First-principles data

Q: What does r2SCAN+rVV10 give for hexafluoroacetylacetone (enol) adsorbed on bare bixbyite In2O3(111) (coverage 0.56 per nm², intact) (remark: not checked against measurements)?
A: The adsorption energy, defined as E(adsorbate/surface) − E(surface) − E(free adsorbate) is -2.41 eV.

Task: estimate the r2SCAN+rVV10 result for a shorted capacitor of polar (Pca21) ZrO2 (111) between Ru(0001) electrodes (6 cation planes thick, hcp Ru strained to fit the film, abrupt single-domain model, polarization counted from cubic fluorite, with 1/2 O added and 1/2 H added for each outermost cation at its top interface, polarized toward the top interface, at the interface that the polarization points toward) (remark: not checked against measurements; the film reconstructed here).
Answer: interplanar distance from the film's interfacial cation layer to the nearest electrode plane 3.05 angstrom, first-layer buckling of the electrode 0.23 angstrom, Bader charge summed over the near half of the electrode, per interface area 3.84 e/nm², avg. Bader charge, outermost film H -0.23 e, avg. Bader charge, outermost film O -1.22 e and maximum vertical offset Δz of the film's H from its outermost cations (positive toward the electrode) 2.28 angstrom

Task: estimate the binary-encounter-Bethe (BEB) theory on G0W0 levels//ωB97X-D3(BJ) result for gaseous Ir(thd) (name: (2,2,6,6-tetramethyl-3,5-heptanedionato)iridium) (remark: not checked against measurements).
Answer: peak total electron-impact ionisation cross-section 43.0 Å² and electron kinetic energy at the ionisation cross-section peak (E_peak) 72 eV

Q: What does HSE06 ΔSCF on r2SCAN geometries give for an In atom (neighbours O at 2.07, 2.13, 2.17, 2.18, 2.33 and 2.45 Å; nearest metal Ga at 3.00 Å; 3.94 Å from the defect) at interstitial H (charge +1; as a hydroxyl; nearest metals Ga at 2.3 Å, Ga at 2.6 Å, In at 2.7 Å, Zn at 3.2 Å and In at 3.2 Å) in amorphous In-Ga-Zn oxide (In:Ga:Zn = 4:1:1) (remark: not checked against measurements; a learned potential made the glass; without the cell's charged background, about 0.2 eV higher per unit of positive charge)?
A: The ΔE_B(In 3d) with respect to the pristine-film In average is 0.27 eV.

Task: estimate the r2SCAN with a full core hole result for an O atom (neighbours Ga at 1.84 Å (which has 4 O), Ga at 1.91 Å (5 O), Zn at 2.02 Å (5 O)) in amorphous InGaZnO4 (cooled at 270 K/ps) (defect-free, quenched sample 5, 1 eV broadening, energy scale calibrated to ZnO's measured peak) (remark: not checked against measurements; a learned potential made the glass).
Answer: O K-edge XAS peak cross-section (1st of 3 peaks) 1.00 Mb, O K-edge absorption cross section at the 2nd of 3 peaks 0.76 Mb and O K-edge absorption cross section at the 3rd of 3 peaks 0.54 Mb

Q: What does HSE06-D3(BJ) give for the band of the symmetric C-H stretch of CH3 bonded to Mg and Si (one mode per cell) at the reacting site after the step SiMe3(NMe2) → SiMe3* + NMe2* on clean MgO(100) slab (1.4 nm² cell) (remark: not checked against measurements; the product may have lower forms)?
A: The IR intensity per cell with the field normal to the surface is 0.3 km/mol.

Q: What does rev-vdW-DF2 give for CH2OH adsorbed on Rh(111) precovered with 1.9 acac per nm² (1.57 nm² cell, acac: acetylacetonate)?
A: The sum of net atomic Bader charges over the adsorbate is 0.00 e, the work function change upon adsorption, ΔΦ is -0.06 eV and the highest harmonic vibrational frequency of the adsorbate is 3132 cm-1.

Q: What does ωB97M-V/SMD//B3LYP-D4 give for the first transition state in the aqueous cleavage of the Zn-O bond of Zn(OH)(H2O)2-OGa(OH)2(H2O) (a cluster model of an oxide of In, Ga, Zn or Sn, such as IGZO or ITO) by HF2⁻ (3 further explicit waters, etchant at 1 mol/L, a path on which the metal first binds the new group; at this point: Zn-F forms)?
A: The Wiberg bond order (WBO) of the zinc–oxygen bond to the leaving group is 0.14.

Q: What does r²SCAN give for a Ga atom (bonded to 4 O; 3.78 Å from the defect) at an O vacancy with one H 3.2 Å away (charge -1; as H on metal; the missing O was bonded to 3 Ga; the metals nearest to the vacant site are Ga at 1.6 Å, In at 1.8 Å, Ga at 2.1 Å, Ga at 3.1 Å and Ga at 3.4 Å) in amorphous InGaO_x (In/Ga = 1/5) (remark: not checked against measurements; a learned potential made the glass; metals trap two of the electrons, and in HSE06 such forms are almost never as stable as charge +1; without the cell's charged background, about 0.2 eV higher per unit of positive charge; with the core hole its sign may differ)?
A: The initial-state contribution to the Ga 1s binding energy shift from the average over Ga atoms in the defect-free film is 0.23 eV and the initial-state gallium 1s core-electron binding energy minus that of the same atom without the defect is 0.23 eV.

Task: estimate the r²SCAN result for amorphous Si2N2O with one added Ba atom (charge 0, mean over cells) (remark: a learned potential made the glass).
Answer: atoms-in-molecules charge of Ba at the migration TS 1.45 e, saddle-point net spin moment for migration 0.0 μB, Ba nearest-neighbor distance at the top of the migration barrier 2.32 angstrom and strain energy of the amorphous host at the migration saddle point 8.02 eV

Q: What does HSE06 on r2SCAN geometries give for a Zn atom (neighbours O at 1.87, 1.96 and 1.96 Å; nearest metal Zn at 2.91 Å; 2.21 Å from the defect) at an O vacancy holding one H (charge 0; as H on metal; the missing O was bonded to 2 Ga and 2 Zn; nearest metals Ga at 1.7 Å, Ga at 1.9 Å, Zn at 2.2 Å, Zn at 2.4 Å and Zn at 3.5 Å) in amorphous GaZnO_x (Ga/Zn = 1/1) (remark: a learned potential made the glass; this form is never the stable one in HSE06)?
A: The s contribution to the local spin moment in the PAW sphere is 0.014 electrons, the p contribution to the atom's net spin in its projector augmented-wave (PAW) sphere is 0.025 electrons and the local d spin magnetization in the PAW sphere is 0.017 electrons.

Q: What does PBEsol on HSE06 geometries give for a substitutional vanadium impurity at the Si site in 4H-carborundum [P63mc] (4H polytype, charge -1, spin 1, on the quasi-cubic site of Si, about C3v symmetry, nucleus: V with 4 C at 2.02 to 2.06 Å, part of the defect and with the most spin) (remark: not checked against measurements)?
A: The quadrupole coupling constant e²qQ/h for ⁵¹V is -1.19 MHz.

Task: estimate the harmonic transition-state theory on optB88-vdW//rev-vdW-DF2 result for Mo(PF3)2* → Mo(PF3)* + PF3* on the Mo/N-terminated β-Mo2N(001) surface (remark: the same calculation in rev-vdW-DF2 missed its lab check on barriers; the barrier may be far too high, as the path may not begin at the reactant's lowest pose; no saddle, as the path falls straight to the products).
Answer: log10 k_f(200 °C) in s⁻¹ 4.8, log10 k_f(300 °C) in s⁻¹ 6.3, log10 k_f(400 °C) in s⁻¹ 7.3 and 300 °C reverse rate constant per site at unit coverages, log10(k/s⁻¹) 8.6

Q: What does r²SCAN give for an In atom (bonded to 5 O; 2.11 Å from the defect) at an O vacancy holding one H (charge -1; as H on metal; the missing O was bonded to 1 In and 2 Zn; nearest metals Zn at 1.7 Å, Zn at 1.9 Å, In at 2.1 Å, Zn at 3.3 Å and Zn at 3.5 Å) in amorphous InZnO_x (In/Zn = 1/1) (remark: not checked against measurements; a learned potential made the glass; it may ionize in a larger cell; metals trap two of the electrons, and in HSE06 such forms are almost never as stable as charge +1; without the cell's charged background, about 0.2 eV higher per unit of positive charge; with the core hole its sign may differ)?
A: The initial-state contribution to the In 1s binding energy shift from the average over In atoms in the defect-free film is 0.20 eV and the initial-state indium 1s core-electron binding energy minus that of the same atom without the defect is 0.23 eV.

Task: estimate the RPBE//rev-vdW-DF2 result for the dissociation of adsorbed SiH2Cl2 into adsorbed SiH2Cl and Cl on the Br-covered, Si-terminated NbSi2(10-12) surface (6.5 Br nm⁻²) (1.53 nm² cell) (remark: not checked against measurements; the surface itself rearranges; an adsorbed state may be short-lived).
Answer: energy of reaction with all species adsorbed separately 1.29 eV

Task: estimate the transition-state theory on rev-vdW-DF2//r2SCAN+rVV10 result for the etch step (*N)2Si(OH)2 + H2O(g) → (*N)Si(OH)3 + *NH (H2O breaking the Si-N back bond; once the site has reacted with 1 H2O) on β-Si3N4(10-10) (NH2: 4.5 nm⁻², NH: 4.5 nm⁻²) (1.32 nm² cell) (remark: r2SCAN+rVV10 missed its lab check on barriers; a lower path may exist).
Answer: log base 10 of the number of barrier crossings per second per open site from the gas at 25 °C and 1 Torr -23.8, log base 10 of the number of barrier crossings per second per open site from the gas at 250 °C and 1 Torr -12.8, log base 10 of the number of barrier crossings per second per open site from the gas at 600 °C and 1 Torr -6.9, common logarithm of the rate coefficient in s⁻¹ for crossing the barrier from the adsorbed state at 25 °C -23.3, common logarithm of the rate coefficient in s⁻¹ for crossing the barrier from the adsorbed state at 250 °C -8.3 and common logarithm of the rate coefficient in s⁻¹ for crossing the barrier from the adsorbed state at 600 °C -0.3

Q: What does optB88-vdW//rev-vdW-DF2 give for the reaction Si3H8* → SiH3SiH2SiH2* + H* on Ru/Si-terminated CsCl-type RuSi(110) precovered with 7.2 Cl per nm² (0.97 nm² cell) (remark: the same calculation in rev-vdW-DF2 missed its lab check on clean surfaces' barriers; the surface itself rearranges; the layer rearranges into a higher form than its reference, and a lower one may exist; it may split as it lands; the barrier may be too high, as the path starts above the reactants' lowest state; the saddle has no imaginary mode on a rigid slab; the saddle is mainly another motion than the bond's breaking)?
A: The E_TS − E_IS, with the adsorbed reactant as initial state is 1.11 eV.

Task: estimate the rev-vdW-DF2 result for the band of the Ir-O stretch of O bonded to Ir and Mo (one mode per cell) at the reacting site after the step MoOCl4 → MoOCl3* + Cl* on pristine Ir(111) slab (1.0 nm² cell) (remark: such values missed their lab check in r2SCAN+rVV10; the product may have lower forms).
Answer: harmonic frequency 398 cm-1

Task: estimate the rev-vdW-DF2 result for an ordered monolayer of the thiol C7H8S (R-SH → RS* + H*, R = benzyl, H* on a surface anion) on clean rutile SnO2(110) slab (2.33 molecules per nm², 1 per cell) (remark: sensitive to the slab's thickness).
Answer: average number of molecule–surface bonds 1 per molecule and S(molecule)–Sn(surface) bond length 2.50 angstrom

Q: What does HSE06 on r2SCAN geometries give for an H atom (neighbours Ga at 1.52 Å (which has 3 O); nearest O at 2.15 and 2.50 Å) at an O vacancy with one H 2.2 Å away (charge -1; as H on metal; the missing O was bonded to 2 In and 2 Ga; the metals nearest to the vacant site are In at 1.5 Å, Zn at 1.7 Å, In at 2.3 Å, Ga at 2.8 Å and Ga at 3.7 Å) in amorphous mixed oxide of indium, gallium and zinc in the atomic proportions 4:2:3 (remark: such values missed their lab check, which had only other elements; a learned potential made the glass; metals trap two of the electrons, and in HSE06 such forms are almost never as stable as charge +1)?
A: The ²H quadrupole coupling constant C_Q is 0.087 MHz and the quadrupole asymmetry parameter η is 0.00.

Q: What does r2SCAN+rVV10 give for a surface Hf atom (bonded to 3 F and 4 O, and to O of the adsorbate; 2.7 Å below the adsorbate-free surface's top heavy atom) beside adsorbed atomic O on fluorinated (-111) face of monoclinic-phase HfO2 carrying 18.3 fluorine atoms per square nanometer (coverage 0.76 per nm²) (remark: the surface is metastable, as it has a lower form; a bond of the surface opens)?
A: The shortest Hf–F bond length is 1.99 angstrom, the longest Hf-F bond distance is 2.23 angstrom, the shortest Hf–O bond length is 2.07 angstrom, the longest Hf-O bond distance is 2.21 angstrom and the r(Hf_surf–O_ads) is 2.23 angstrom.

Q: What does r2SCAN+rVV10 give for Zr substituting for Hf at the 180° domain wall on (010) in ferroelectric orthorhombic (Pca2_1) HfO2 (with the tetragonal pattern kept and the polar layers in register, at -2% biaxial strain across the polar axis, charge 0, defect at (0, 0, 0) of the non-polar parent's cell, one defect per 52 Å² of wall)?
A: The shortest Zr bond length at the most stable site at the domain wall is 2.02 angstrom, the Bader charge on Zr at the lowest-energy domain-wall site is 2.69 e, the d_min(Zr) in the preferred domain is 2.01 angstrom and the QTAIM (Bader) net charge of Zr in its favored domain is 2.69 e.

Task: estimate the optB86b-vdW result for bilayer CdCl2 (antiparallel, midway between AbC AcB and AbC BaC) (sites lettered from the bottom, anions in capitals) (remark: not checked against measurements).
Answer: energy difference relative to the AbC AcB stacking configuration 13.87 meV per unit cell and vdW gap d_vdW (atomic plane to atomic plane) 3.074 angstrom

Q: What does r2SCAN+rVV10 give for the reaction FeBr* + 2 F* → Fe vacancy + FeF2Br(g) at a top Fe atom (originally bonded to 5 F) on five-coordinate site of FeF3(01-12) (1.33 nm² cell) (remark: not checked against measurements; a state may be metastable)?
A: The etch product desorption energy is 4.74 eV.

Task: estimate the r2SCAN+rVV10//rev-vdW-DF2 result for the reaction Hf(CH3OH)(MeCp)2N* → Hf(MeCp)2N* + CH3OH* on Hf/N-terminated HfN(100) (remark: this method puts whole depositions too far uphill; an adsorbate's ring lies on the surface, and has nearly left its metal).
Answer: energy of reaction with all species adsorbed separately -0.54 eV

Q: What does optB88-vdW//rev-vdW-DF2 give for the reaction Cu(P(CH3)3)(acac)* → Cu(acac)* + P(CH3)3* on Al-terminated θ-CuAl2(001) precovered with 1.6 acac per nm² (1.83 nm² cell, acac: acetylacetonate) (remark: the same calculation in rev-vdW-DF2 missed its lab check on clean surfaces' barriers; the saddle has no imaginary mode on a rigid slab; the surface itself rearranges; any barrier to entering the layer is left out)?
A: The transition-state energy referenced to the vapor-phase reactant is -3.45 eV.

Task: estimate the HSE06+D3(BJ) result for a W vacancy near the interface of amorphous HfO2 on monolayer WSe2 (3.2 Å into the monolayer WSe2 from interface 1, at a site bonded to 6 Se) (remark: one site in one model; the carrier is trapped on other atoms nearby; the defect moves or rebonds away from this site; not converged with the cell's size; this method missed its lab check).
Answer: disproportionation energy U_eff for 2 D^q → D^(q+1) + D^(q−1), q = +2 0.42 eV

Task: estimate the r²SCAN result for an O atom (bonded to 2 In and 2 Ga; 3.98 Å from the defect) at interstitial H (charge -1; as H on metal; nearest metals Ga at 1.7 Å, In at 2.1 Å, In at 2.1 Å, In at 2.9 Å and Ga at 3.2 Å) in amorphous mixed oxide of indium, gallium and zinc in the atomic proportions 3:2:1 (remark: such values missed their lab check; a learned potential made the glass; usually not the lowest form at this charge).
Answer: ¹⁷O quadrupole coupling C_Q (eQV_zz/h) -3.27 MHz and quadrupole asymmetry parameter η 0.26

Task: estimate the optB86b-vdW on r2SCAN geometries result for Sb migration by the vacancy mechanism in TaN [P-6m2] (on Ta's site, paired with a vacancy of Ta, rich limits set by the pure elements or spontaneous vacancies, ignoring other compounds) (remark: the same calculation in r2SCAN missed its lab check; diffusion in real samples may be far faster).
Answer: diffusion activation energy at the equilibrium vacancy concentration under Ta-rich conditions 6.89 eV and diffusion activation energy at the equilibrium vacancy concentration under N-rich conditions 4.22 eV

Q: What does ωB97M-V//ωB97X-D3(BJ) give for the reactant complex of the gas-phase protolysis NbH3Cp2 + HCl → NbH3CpCl + CpH (singlet) (remark: not checked against measurements)?
A: The 298 K enthalpy referenced to the isolated reactants is -27.1 kJ/mol.

Q: What does r²SCAN give for the Ru_i defect in gallium mononitride (GaN) (charge 0) (remark: such values missed their lab check, which had only other elements; the ground state's spin is unsure)?
A: The Ga 2p ΔBE (initial state, defective minus perfect crystal, 2-atom average at 2.2 Å from the defect center) is 0.18 eV, the Ga 2p initial-state CLS (binding-energy scale, perfect-crystal reference) of one atom at a distance of 2.5 Å from the defect centre is -0.21 eV, the Ga 2p initial-state CLS (binding-energy scale, perfect-crystal reference) of one atom at a distance of 2.6 Å from the defect centre is 0.09 eV, the Ga 2p ΔBE (initial state, defective minus perfect crystal, 2-atom average at 2.7 Å from the defect center) is -0.08 eV, the Ga 2p initial-state CLS (binding-energy scale, perfect-crystal reference) of one atom at a distance of 3.5 Å from the defect centre is -0.23 eV and the Ga 2p initial-state CLS (binding-energy scale, perfect-crystal reference) of one atom at a distance of 3.7 Å from the defect centre is 0.17 eV.

Task: estimate the GGA-PBEsol result for the band of the symmetric Mo-Cl stretch of Cl bonded to Mo (one mode per cell) at the reacting site before the step O-MoCl4* + AlEt3 → O-MoEtCl3* + AlEt2Cl (earlier: MoCl5 binds at O-H and loses Cl as HCl) on α-cristobalite SiO2(101) with 4.9 single silanols per nm² (1.6 nm² cell) (remark: not checked against measurements).
Answer: IR intensity per cell with the field normal to the surface 24 km/mol